Simulation summary

DFT (PBEsol) gives Zn$_{4}$SSe$_{2}$Te [Pm] an E$_{form}$ of -0.6 eV/atom.